DFT results

compound	space group	method	remark	result
tetragonal NbO(PO4) (niobium oxide phosphate)	#129	HSE06	without LO-TO splitting	maximum zone-center phonon frequency (no LO-TO splitting) 1192 cm-1
PdSeO4	C2/c	r2SCAN+U	-	B0 22 GPa